{"formula": "SnPb2I6", "sg": "P3m1, trigonal", "case": "Al-for-Pb substitution (site 2 of 2), 1 in 8", "xc": "PBE+D3(BJ)", "substitutional energy [eV]": 1.23}
{"formula": "ordered GeS1.5Se0.5", "case": "As-for-Se substitution in a sheet, 1 in 6", "xc": "PET-OMAD-S (machine-learned potential)", "substitutional energy [eV]": 1.35}
{"formula": "ZrSe2", "sg": "P21/c, monoclinic", "case": "N-for-Se substitution (4-fold site), 1 in 16", "xc": "MACE-MPA-0 (machine-learned potential)", "substitutional energy [eV]": 0.64}
{"formula": "Si", "sg": "R-3m", "case": "P substituting for Si, under -2.4% of biaxial strain in the (111) plane, 1 in 32", "xc": "PW91", "remark": "doubtful: it includes the strain energy of another functional's geometry", "substitutional energy [eV]": 0.05}
{"formula": "ordered GaSe0.5S0.5", "sg": "P-6m2, hexagonal", "case": "Cd-for-Ga substitution (next to 1 Ga and 3 Se), 1 in 16", "xc": "PET-OMat-S+D3(BJ) (machine-learned potential)", "substitutional energy [eV]": 1.20}
{"formula": "ordered Ge0.25Si0.75", "sg": "Amm2, orthorhombic", "case": "As-for-Ge substitution, under +0.75% of biaxial strain in the (11-20) plane, 1 in 8", "xc": "PBEsol", "substitutional energy [eV]": 0.35}
{"formula": "PdSe2", "sg": "Pa-3, cubic", "case": "I-for-Se substitution, 1 in 16", "xc": "LDA", "remark": "doubtful: it includes the strain energy of another functional's geometry", "substitutional energy [eV]": -0.13}
{"formula": "TaV4Mo", "sg": "F-43m", "case": "Nb substituting for V, 1 in 16", "xc": "r2SCAN", "substitutional energy [eV]": 0.71}
{"formula": "WTi3C2", "sg": "Ima2, orthorhombic", "case": "N-for-C substitution (next to 4 Ti and 2 W), 1 in 8", "xc": "r2SCAN", "substitutional energy [eV]": -1.33}
{"formula": "AlGa5As6", "sg": "P3m1, trigonal", "case": "Fe-for-Ga substitution (site 3 of 5), 1 in 15", "xc": "PBEsol", "substitutional energy [eV]": 1.92}
{"formula": "O3-RhNaO2", "sg": "R-3m, rhombohedral", "case": "Pt-for-Rh substitution, under +0.75% of biaxial strain in the (0001) plane, 1 in 7", "xc": "PBEsol", "remark": "doubtful", "substitutional energy [eV]": 1.93}
{"formula": "BeNaAs", "sg": "P63/mmc, hexagonal", "case": "Fe-for-Be substitution, 1 in 8", "xc": "LDA", "substitutional energy [eV]": 2.19}
{"formula": "ordered InSe0.5S0.5", "sg": "R3m, rhombohedral", "case": "Sb-for-S substitution (site 1 of 2), 1 in 8", "xc": "LDA", "substitutional energy [eV]": 2.13}
{"formula": "LiH2N", "sg": "C2", "case": "Cd substituting for Li (4-fold site), 1 in 8", "xc": "PBEsol", "substitutional energy [eV]": 3.18}
{"formula": "PdPt3Si4", "sg": "Pm, monoclinic", "case": "Al-for-Si substitution (site 3 of 4), 1 in 16", "xc": "PBEsol", "substitutional energy [eV]": -0.78}
{"formula": "Al2Ga3InP6", "sg": "Pmm2, orthorhombic", "case": "Zn-for-Al substitution, 1 in 4", "xc": "PW91", "remark": "doubtful: it includes the strain energy of another functional's geometry", "substitutional energy [eV]": 1.68}
{"formula": "beta-Si3N4", "case": "Ge-for-Si substitution, 1 in 12", "xc": "r2SCAN", "remark": "doubtful: it includes the strain energy of another functional's geometry", "substitutional energy [eV]": 2.81}
{"formula": "Sr2HfSnO6", "sg": "I4/m", "case": "Ga substituting for Sn, 1 in 4", "xc": "PBE", "substitutional energy [eV]": 1.61}
{"formula": "Sn2PbC3", "sg": "P3m1, trigonal", "case": "Al-for-Sn substitution (site 2 of 2), 1 in 8", "xc": "MACE-MPA-0 (machine-learned potential)", "substitutional energy [eV]": -0.80}
{"formula": "CdZn5STe5", "sg": "P3m1", "case": "In substituting for Cd, 1 in 4", "xc": "r2SCAN", "substitutional energy [eV]": 0.95}
{"formula": "Al2Ga4As5Sb", "sg": "P3m1, trigonal", "case": "Te-for-As substitution (site 2 of 5), 1 in 15", "xc": "PBEsol", "remark": "doubtful: it includes the strain energy of another functional's geometry", "substitutional energy [eV]": 0.86}
{"formula": "MoTaS2Se2", "sg": "P3m1", "case": "P substituting for S (next to 3 Ta), 1 in 8", "xc": "PBE", "remark": "doubtful: it includes the strain energy of another functional's geometry", "substitutional energy [eV]": 1.87}
{"formula": "delafossite CuInO2", "sg": "R-3m", "case": "N substituting for O, 1 in 14", "xc": "SevenNet-0+D3(BJ) (machine-learned potential)", "substitutional energy [eV]": 3.57}
{"formula": "ordered WSe0.5Te1.5", "sg": "P3m1, trigonal", "case": "I-for-Te substitution (site 2 of 3), 1 in 12", "xc": "MACE-MPA-0 (machine-learned potential)", "remark": "doubtful: it includes the strain energy of another functional's geometry", "substitutional energy [eV]": 0.79}
{"formula": "Sn5CdO6", "sg": "Pmm2, orthorhombic", "case": "N-for-O substitution (site 1 of 4), 1 in 12", "xc": "r²SCAN+rVV10", "remark": "doubtful: it includes the strain energy of another functional's geometry", "substitutional energy [eV]": 3.45}
{"formula": "marcasite-type NiAs2", "case": "Cu-for-Ni substitution, 1 in 8", "xc": "PBEsol", "substitutional energy [eV]": 1.17}
{"formula": "AuYGe", "sg": "Cmc21, orthorhombic", "case": "Hf-for-Y substitution, 1 in 8", "xc": "r²SCAN+SOC", "remark": "doubtful: it includes the strain energy of another functional's geometry", "substitutional energy [eV]": 2.08}
{"formula": "Sn3Se2Te", "sg": "P-3m1, trigonal", "case": "Br-for-Te substitution, 1 in 4", "xc": "PBEsol", "remark": "doubtful: it includes the strain energy of another functional's geometry", "substitutional energy [eV]": -0.18}
{"formula": "WNbS3Se", "sg": "P3m1, trigonal", "case": "Fe-for-Nb substitution, 1 in 4", "xc": "LDA", "remark": "doubtful: it includes the strain energy of another functional's geometry", "substitutional energy [eV]": 1.19}
{"formula": "Sn4HfS7Se3", "sg": "P1, triclinic", "case": "P-for-Se substitution (site 1 of 3), 1 in 6", "xc": "PBE", "remark": "doubtful: it includes the strain energy of another functional's geometry", "substitutional energy [eV]": 1.85}
{"formula": "Mo2K3O7I", "sg": "P63/mmc, hexagonal", "case": "W-for-Mo substitution, 1 in 4", "xc": "LAK", "remark": "doubtful: it includes the strain energy of another functional's geometry", "substitutional energy [eV]": -0.34}
{"formula": "BaSiN2", "sg": "P21/c, monoclinic", "case": "S-for-N substitution (4-fold site), 1 in 16", "xc": "PBE", "substitutional energy [eV]": 2.28}